Calculated properties

Within r2SCAN, Pb5S2SeTe2 (space group I4mm) (at 2 GPa) is found to have a volume change of -4.742 %. BaSe2S (space group P-421m) was studied in TASK, where its reciprocal of the direction-averaged inverse hole effective mass equals 1.094 m₀. Pb2CdSnTe4 (space group P-1) was studied in PET-OMat-S (machine-learned potential), where its transverse elastic wave velocity in the polycrystal equals 1.538 km s⁻¹ and its Debye temperature derived from elastic moduli equals 159.4 K. Within PBEsol, ordered AgIn0.5Ga0.5Se2 (space group I-4) is found to have an E_form of -0.30 eV atom⁻¹. Within r2SCAN, Cd2Hg3S2Se3 (space group Cm) (-1.2% biaxial strain in the (100) plane) is found to have a longest S bond length in the first coordination shell of 2.589 Å and a strain perpendicular to the (100) plane of 1.393 %. Within LDA, C6H9AlF3NO (space group P21/c) (remark: doubtful) is found to have a reciprocal of the direction-averaged inverse hole effective mass of 3.792 m₀. HfSi5N8 (space group I-4) was studied in PBEsol, where its cell volume per atom equals 10.5 Å³ per atom. Within r2SCAN, ScPtCuSn (space group F-43m) is found to have an E_form of -0.71 eV atom⁻¹. Within EAM (force field), Ti2Ag (space group I4/mmm) (ε_[100] = -0.75%, uniaxial) is found to have a cell volume per atom of 17.9 Å³ per atom. Within r2SCAN, K5PtAuO2 (space group P4/mmm) is found to have an elastic stiffness coefficient c44 of 8.72 GPa, a Poisson's ratio from the Hill-averaged bulk and shear moduli of 0.276, a longitudinal acoustic velocity (polycrystalline average) of 3.294 km s⁻¹, a transverse elastic wave velocity in the polycrystal of 1.832 km s⁻¹ and a Debye temperature derived from elastic moduli of 199.2 K. PbSnO2 (space group Pmmn) was studied in sX-LDA, where its theoretical electronic band gap equals 0.28 eV. FeCo2Ni9 (space group P4/mmm) (at 2 GPa) was studied in LDA, where its cell volume per atom equals 10.0 Å³ per atom.